An O atom (of a hydroxyl; neighbours Zn at 2.10 Å (which has 4 O), In at 2.17 Å (5 O), In at 2.27 Å (5 O); H at 1.012 Å; 1.01 Å from the defect) at an O vacancy holding two H (charge +2; as one H on metal and a hydroxyl; the missing O was bonded to 3 In and 1 Zn; nearest metals Zn at 1.9 Å, In at 2.1 Å, In at 2.2 Å, In at 2.4 Å and In at 3.6 Å) in amorphous In-Ga-Zn-O (In:Ga:Zn = 4:1:1) was studied in r²SCAN (remark: not checked against measurements; a learned potential made the glass; without the cell's charged background, about 0.2 eV higher per unit of positive charge; with the core hole its sign may differ), where its initial-state O 1s binding-energy shift (relative to its element's mean in the defect-free film) equals 0.78 eV and its initial-state O 1s binding-energy shift (relative to the same atom without the defect) equals 0.65 eV.

Within LAK on r2SCAN geometries, an O atom (bonded to 1 In, 1 Ga and 1 Zn; 3.28 Å from the defect) at an O vacancy holding one H (charge +1; as H on metal; the missing O was bonded to 1 In and 2 Zn; nearest metals Zn at 2.0 Å, Zn at 2.2 Å, In at 2.5 Å, Zn at 3.0 Å and In at 3.1 Å) in amorphous In-Ga-Zn oxide (In:Ga:Zn = 2:1:3) (remark: such values missed their lab check; a learned potential made the glass) is found to have a quadrupole coupling C_Q of ¹⁷O of 4.21 MHz.

Sc(CH3)Br2 adsorbed on the Al/Sc termination of Al3Sc(111) was studied in rev-vdW-DF2, where its shortest bond from adsorbate Sc to surface Al equals 2.82 Å, its shortest bond from adsorbate Sc to surface Sc equals 3.51 Å, its shortest bond from adsorbate Br to surface Sc equals 2.77 Å, its shortest bond from adsorbate C to surface Sc equals 2.52 Å, its Sc-Br bond length within the adsorbate equals 2.66 Å and its Sc-C bond length within the adsorbate equals 2.27 Å.

Within transition-state theory with Eckart tunneling on CCSD(T)//ωB97X-D3(BJ), the gas-phase ligand-exchange reaction SiHCl3 + AlH(CH3)2 → SiH2Cl2 + Al(CH3)2Cl (remark: not checked against measurements; overstated, as the saddle lies below the reactants) is found to have a log10 of the rate constant in cm³ molecule⁻¹ s⁻¹ (100 °C, high-pressure limit) of -15.9, a log10 of the rate constant in cm³ molecule⁻¹ s⁻¹ (200 °C, high-pressure limit) of -15.7, a log10 of the rate constant in cm³ molecule⁻¹ s⁻¹ (300 °C, high-pressure limit) of -15.5 and a log10 of the rate constant in cm³ molecule⁻¹ s⁻¹ (400 °C, high-pressure limit) of -15.4.

Within PBE0-D3(BJ), gaseous GeCl4(NH2Me) is found to have a dipole moment of 6.08 D, a HOMO energy of -8.41 eV, a calculated HOMO-LUMO gap of 6.10 eV, a zero-point energy of 194.1 kJ/mol, a standard entropy at 298 K of 437 J/(mol K) and a harmonic wavenumber of the strongest infrared band of 416 cm-1.

Within scalar-relativistic Hartree-Fock, the isolated neutral Si–Pt diatomic system (lowest state found, E(AB) − E(A) − E(B)) (remark: not checked against measurements) is found to have an interaction energy (0.6 Å apart) of 867.1 eV, an interaction energy (0.7 Å apart) of 513.8 eV and an interaction energy (0.8 Å apart) of 316.8 eV.

the reaction MoF* → Mo* + F* on Mo/N-terminated β-Mo2N(001) was studied in harmonic transition-state theory on rev-vdW-DF2 (remark: this method missed its lab check on barriers), where its log10 of the forward rate constant in s⁻¹ (200 °C) equals 1.1, its log10 of the forward rate constant in s⁻¹ (300 °C) equals 3.1, its log10 of the forward rate constant in s⁻¹ (400 °C) equals 4.5 and its log10 of the backward rate constant in s⁻¹ (300 °C, per site at unit coverages) equals 9.4.

the EI fragmentation of gaseous Si(NH2) to Si⁺ (Si(NH2) + e⁻ → Si⁺ + NH2 + 2e⁻) was studied in B2GP-PLYP-D3(BJ)//ωB97X-D3(BJ) (remark: not checked against measurements), where its thermochemical threshold energy at 0 K equals 12.34 eV.

Ce-doped polar orthorhombic ZrO2 (Pca2₁) with Ce on 6.25% of cation sites (film orientation (111), biaxial strain +3%, alloy model: one Zr30Ce2O64 SQS, domain state: single, tensor axes: 1 = long axis, 3 = P direction from the fluorite reference) was studied in GGA-PBEsol (remark: not checked against measurements), where its piezoelectric constant d33,f of a clamped film (along its normal) equals 2.75 pm/V.

Within optB88-vdW//r2SCAN+rVV10, the reaction [C4H9S]* + AlMe3 → Me* + [C4H9S]AlMe2 (AlMe3 = trimethylaluminium) at a full inhibitor layer of butanethiol (bound by BuSH → C4H9S* + ½ H2; 6.1 per nm²) on bare (111) face of copper (cell footprint 1.48 nm²) (remark: not checked against measurements) is found to have a reaction energy (from the separated reactants to the separated products) of 1.45 eV.

single hydrogen atom at an oxygen vacancy site in a-InGaZnO4 (q = -1, H–Ga = 1.67 Å, H–Zn = 1.87 Å, nearest O at 2.54 Å from H) was studied in r²SCAN (remark: a learned potential made the glass; this method's wavenumbers just missed their lab check), where its highest harmonic wavenumber of H equals 1451 cm-1 and its Bader charge of H equals -0.47 e.

Within ωB97X-D3(BJ), gaseous SnF2(NH2)2⁻ (doublet, anion of: diamidodifluorotin) is found to have a zero-point energy of 1.461 eV.